Computed values

At the PBEsol+U level, Ca<sub>2</sub>AlCrF<sub>10</sub> in P-1, #2 (remark: doubtful: it includes the strain energy of another functional's geometry) shows a CaCrF<sub>5</sub>–CaAlF<sub>5</sub> mixing energy (C2/c endmembers as reference) of 2.479 meV atom⁻¹.